At the PBEsol+DMFT level, Co substituting for Cu in stannite Cu2ZnGeS4 (I-42m) (1 in 10) shows a long-time d-shell moment in the paramagnet (maximum over sites) of 1.895 Bohr magnetons and a largest instantaneous d-shell magnetic moment of 1.983 Bohr magnetons.